Computed values

Crystal; System; Method; Work function [eV]
Rh2Pd3; thin film exposing the (0001) face, film thickness ~11 Å, {111}-oriented with respect to the parent cubic axes, Co in place of the outermost Rh; DFT-r2SCAN; 4.99